First-principles data

Compound; Method; Remark; Result
Fm-3m SrCl2(111) on Fm-3m CdF2(111); r2SCAN+rVV10 with HSE06 band edges; -; "valence offset (film less substrate) 1.65 eV; conduction offset (film less substrate) 3.07 eV"
Ag (001) on SrHfO₃ (001) (orthorhombic perovskite structure); r2SCAN+rVV10; -; spacing 2.31 Å
a-Sc₀.₅Si₀.₅O₁.₅N₀.₁₇ on top of GaN; r2SCAN with hybrid band edges; "a learned potential made the glass; this method failed a lab check: barrier for electrons"; electron barrier 2.803 eV
rhombohedral GeSb₂Te₄ (0001)/rhombohedral MgTiO₃ (0001) heterointerface; r2SCAN+rVV10 with HSE06 band edges; -; valence offset (film less substrate) 1.86 eV